Computed values

ZnCu2GeTe4 [I-42m], substitutional titanium on the zinc site (TiZn), 1 in 4 | PBEsol | substitution energy: 0.17 eV
Ca2YAgSe4 [P2/m] | LDA | calculated band gap: 0.39 eV
V3TiC2AsP [Cm] | r2SCAN | energy of formation: -0.83 eV per atom
PtNiZr2 [Pmc2_1] | r2SCAN | bulk modulus: 161 GPa
ZrCo2Ge2 [Fmmm] | PBEsol | bulk modulus: 179 GPa
Al4Ni3Ru [P4/mmm] | PBEsol | calculated band gap: 0.00 eV
Mo2N3 [Cm], (010) facet, 8.5 Å film | r2SCAN | surface energy: 2.46 J/m²
ZrSc4N5 [Immm], (010) facet, 4.5 Å film | HSE06 | calculated band gap: 0.00 eV
ZnLa3O [Imma], neutral interstitial carbon (C_i), 30-atom cell, from the pure elements | HSE06 (remark: doubtful: it includes the strain energy of another functional's geometry) | defect formation energy: 0.23 eV
ZnNiPdSr [R3m], (11-20) facet, 6.4 Å film | N12 | work function: 3.19 eV
Hf2Sn3S9Se [Cm], sheet, 2 layers | r2SCAN+D3(BJ) | ionization potential: 6.57 eV
Cu2PdPt [Fm-3m], (110) facet, 4.2 Å film | MGGAC | density of states within about 0.2 eV of the Fermi level: 1.075 states/eV per atom
IrCu3 [P63/mmc], (10-10) surface, 9.0 Å film | HSE06 (remark: doubtful: it includes the strain energy of another functional's geometry) | surface energy: 1.11 J/m²
Ir2Si [Pnma], substitutional platinum on the iridium site (PtIr) (site 1 of 2), 1 in 16 | r2SCAN | substitution energy: 0.03 eV
NiYP2 [I-4m2], substitutional selenium on the phosphorus site (SeP), 1 in 18 | HSE06 | substitution energy: 0.13 eV
IrCr5 [P4/mmm], neutral chromium vacancy (VCr) (14-fold site), 24-atom cell | SCAN+rVV10 (remark: doubtful) | density of states within about 0.4 eV of the Fermi level: 0.612 states/eV per atom | spin polarisation near the Fermi level: 57.25 % | net spin moment of the cell: 6.35 μB | largest spin moment on one atom: 2.181 μB
Au3NiCoFe [Pm] | HSE06 | net moment: 1.07 μB per atom
Nb2ScB6 [P6/mmm], (10-10) facet, 9.3 Å film | LDA | density of states within about 0.2 eV of the Fermi level: 0.348 states/eV per atom
Nb3S4 [P6_3/m], substitutional fluorine on the sulfur site (FS) (6-fold site), 1 in 16 | PBEsol | substitution energy: -0.20 eV
Sn3Pd2Mg8 [Cmmm] | PBEsol | bulk modulus: 53 GPa
Al5InSb6 [P31m] | HSE06 | energy of formation: -0.27 eV per atom
BaFeAl3 [Pm-3m], neutral C interstitial, 35-atom cell | AM05 | density of states within about 0.4 eV of the Fermi level: 0.360 states/eV per atom
AuV4SiC2 [P-6m2], neutral silicon antisite on the gold site (Si_Au), 32-atom cell | rMS-RPBEl | density of states within about 0.4 eV of the Fermi level: 0.702 states/eV per atom
Ga4Al4As6BiSb [Pm] | PBEsol | energy of formation: -0.23 eV per atom